1. gas-phase DEA channel SnH$_{2}$(OH$_{2}$) + e⁻ → SnH(OH$_{2}$)⁻ (as loosely bound fragments) + H: CCSD(T)//ωB97X-D3(BJ) (remark: not checked against measurements) thermochemical onset at 0 K 1.50 eV
2. an isolated pair of neutral Y and Tl atoms, lowest electronic state found, classical scattering by the repulsive part of the potential, Tl striking Y at rest, by laboratory energy: scalar-relativistic r2SCAN (remark: not checked against measurements) nuclear stopping cross section per target atom at a projectile energy of 330 eV 786 eV Å², nuclear stopping cross section per target atom at a projectile energy of 990 eV 1490 eV Å², nuclear stopping cross section per target atom at a projectile energy of 3299 eV 2840 eV Å², nuclear stopping cross section per target atom at a projectile energy of 9897 eV 4680 eV Å²